| Formula | Space group | Method | Result |
|---|---|---|---|
| LaSr2Si6 | P6/mmm, #191 | r2SCAN | plasma energy ħω_p 4.91 eV; RMS Fermi velocity 6.32 ×10⁵ m/s; λ × ρ0 13.6 ×10⁻¹⁶ Ω m²; plasma frequency along the direction where it is lowest 3.11 eV; largest principal plasma frequency 5.60 eV; ρλ product along the best axis 10.6 ×10⁻¹⁶ Ω m² |
| VPO4F | P-1, #2 | r²SCAN+U | Curie transition temperature 12 K; mean-field ordering temperature 17 K; Curie–Weiss temperature 17 K; magnon bandwidth W 15 meV; magnon stiffness constant D 28 meV Å²; magnetic exchange stiffness (Aex) 0.13 pJ/m |
| ZrCoRhIn | F-43m | r2SCAN | enthalpy of formation -0.58 eV per atom |
| Ti3ZrAs2P2 | P3m1, #156 | r2SCAN | resistivity × MFP, worst axis 41.9 ×10⁻¹⁶ Ω m² |
| PuFeC2 | P4/nmm | r2SCAN | atomic volume 11.8 Å³/atom |
| Mn2Fe7 | P-3m1 | r2SCAN | plasma energy ħω_p 5.48 eV; RMS Fermi velocity 4.24 ×10⁵ m/s; λ × ρ0 10.4 ×10⁻¹⁶ Ω m²; plasma frequency along the direction where it is lowest 5.39 eV; largest principal plasma frequency 5.64 eV; ρλ product along the best axis 10.2 ×10⁻¹⁶ Ω m² |
| C8H14O12Zn | P-1, #2 | r²SCAN+rVV10 | band gap pressure coefficient -87.1 meV/GPa; theoretical ∂Eg/∂(ln V) 2.08 eV; theoretical aV (lowest direct gap) 1.98 eV; modulus of hydrostatic compression 23.8 GPa |
| RbCON4H | P-1, #2 | r2SCAN | m* of holes at 22° from the a-axis 12 m₀; mh* (14° from c) 12 m₀; effective mass of holes at an angle of 15° to [11−1] 22 m₀ |
| Rb4ZnBi2 | R-3m | r²SCAN+rVV10 | average Bader volume of Rb 36.0 Å³; average Bader volume of Zn 33.0 Å³; average Bader volume of Bi 72.8 Å³ |
| Ru(TeO3)2 | P21/c | r2SCAN | modulus of rigidity (G) 16.3 GPa; elastic modulus (E) 41.7 GPa; transverse contraction ratio 0.28; density ρ 5.13 g/cm3; modulus of hydrostatic compression 28.2 GPa; universal anisotropy index A^U 6.0 |
| CoMgY | Cmcm, #63 | r2SCAN | theoretical energy gap 0.00 eV |
| NbV2Fe3 | P4/mmm | r2SCAN | average Bader volume of Nb 14.9 Å³; average Bader volume of V 10.6 Å³; average Bader volume of Fe 14.5 Å³ |